DFT results

- Si-centred dangling bond with three O neighbours near the interface between nitrided SiO2 and Si0.75Ge0.25(110) strained to Si, 6.1 Å into the amorphous SiO2 from interface 1, total charge 0, reaction: Si• + HF → Si-F + H: HISS (remark: one path at one site in one model; the released atom ends up bonded, not free; not checked against measurements) reverse energy barrier 2.80 eV
- HfZrO4 (space group Pc, No. 7), N–Ta complex (N_O–Ta_Hf), polar orthorhombic phase, Hf and Zr in alternate (001) planes, charge +2, at a 3-fold site of O, C1 symmetry, local vibrational mode: the only one: r²SCAN (remark: its lab check passed, but had no case like this; may lie within the host's longitudinal optical band) harmonic ¹⁴N → ¹⁵N isotope shift for the defect N atom -11.4 cm⁻¹, ¹⁶O → ¹⁸O isotope shift of the harmonic frequency for an O atom 1.54 Å from the defect N atom -13.6 cm⁻¹